DFT results

formula	space group	system	functional	remark	result
CoNi₄Ag₃	P4mm	-	LDA	doubtful: it includes the strain energy of another functional's geometry	formation energy 0.24 eV atom⁻¹
potassium hexachlorotantalate(IV)	Fm3̄m	(110) biaxial strain, ε = -1%	LDA	-	DOS within ~0.2 eV of EF 0.907 states/eV per atom
Sr₃MgFe₂O₉	P3̄m1	-4.5% biaxial strain in (0001), no Poisson relaxation	vdW-DF-C09	-	net spin moment 0.00 μ_B/atom
CuScSeTe	R3m	in the unit cell of CuGaSeTe	MN12-L	-	DOS within ~0.2 eV of EF 0.331 states/eV per atom